DFT results

r2SCAN+D3(BJ) predicts that a neutral sulfur vacancy (site 1 of 3) in ordered MoS1.5Te0.5 (space group P2/m, no. 10) (24-atom supercell, referenced to the pure elements) has an E_f of 3.71 eV.